Within RPBE at r²SCAN's lattice, As replacing Te neighboring P replacing Te (AsTe–PTe) in zincblende cadmium telluride (charge +2, C1 symmetry, local vibrational mode: the highest of 5 found about its light atoms, mainly a stretch of As-P) (remark: the defect has a further local mode, which wasn't calculated) is found to have a harmonic vibrational frequency (64-site supercell, single k-point) of 326 cm⁻¹.
Within GGA-PBEsol, the band of the twist of CH2 bonded to two C (mixed with the wag of CH2 bonded to two C; C-C stretch of CH2 bonded to two C; the higher in wavenumber of 2 such; 2 modes per cell) at the reacting site after the step Ru(chd)(CO)3 → Ru(chd)(CO)2* + CO (chd = 1,3-cyclohexadiene) on (0001)-oriented α-Al₂O₃ with a hydroxylated surface (15.3 bridging OH sites/nm²) (A_cell = 1.4 nm²) (remark: such values missed their lab check in r2SCAN+rVV10; the product may have lower forms) is found to have an intensity-weighted band center in the harmonic approximation of 1231 cm⁻¹.
The band of the antisymmetric C-H stretch of CH3 bonded to In (4 modes per cell) at the reacting site after the step InMe3 → InMe2* + Me* on Ru(0001) (clean) (A_cell = 1.0 nm²) was studied in GGA-PBEsol (remark: such values missed their lab check in r2SCAN+rVV10; the product may have lower forms), where its intensity-weighted band center in the harmonic approximation equals 3068 cm⁻¹.
Within HSE06 at r²SCAN's lattice, Ag replacing Zn neighboring Si replacing Zn (AgZn–SiZn) in zincite (zinc oxide) (charge +1, C1 symmetry, local vibrational mode: the highest of 5, mainly a stretch of O-Si) (remark: its lab check passed, but had no case like this) is found to have a vibrational frequency in the harmonic approximation of 920 cm⁻¹.
Within GGA-PBEsol, the band of the antisymmetric deformation of CH3 bonded to Si (4 modes per cell) at the reacting site before the step O-H* + O-SiMe2(NMe2)* → (O)2SiMe2* + HNMe2 (earlier: SiMe2(NMe2)2 binds at O-H and loses NMe2 as HNMe2) on amorphous InGaZnO₄ surface carrying 6.9 × 10¹⁴ OH/cm² (A_cell = 1.2 nm²) (remark: such values missed their lab check in r2SCAN+rVV10; one small patch, and a learned potential made the glass) is found to have an intensity-weighted band center in the harmonic approximation of 1378 cm⁻¹.
Within r²SCAN, C replacing S neighboring a W-site vacancy (CS–VW) in 2H-tungsten disulfide (#194) (2H polytype, at the measured lattice, charge 0, C1 symmetry, local vibrational mode: the 3rd highest of 6) is found to have a vibrational frequency in the harmonic approximation of 502 cm⁻¹, a harmonic frequency with ¹³C substituted for ¹²C at the defect C atom of 487 cm⁻¹ and a harmonic vibrational wavenumber after ³²S → ³⁴S substitution of one S atom 1.79 Å from the C of the defect of 500 cm⁻¹.
Within GGA-PBEsol, the band of the C-C stretch of CH bonded to two C and Ru (the higher in wavenumber of 2 such; 2 modes per cell) at the reacting site before the step O-H* + O-Ru(C5H5)* → (O)2Ru* + CpH (earlier: RuCp2 binds at O-H and loses Cp as CpH) on amorphous SiO2 with 4.1 OH per nm² (1.5 nm² cell) (remark: such values missed their lab check in r2SCAN+rVV10; one small patch, and a learned potential made the glass) is found to have an intensity-weighted band center in the harmonic approximation of 1352 cm⁻¹.
The band of the symmetric C-H stretch of CH3 bonded to N (one mode per cell) at the reacting site after the step SiMe3(NMe2) → SiMe3* + NMe2* on bare InAs(110) (1.6 nm² cell) was studied in rev-vdW-DF2 (remark: the product may have lower forms), where its vibrational frequency in the harmonic approximation equals 2804 cm⁻¹.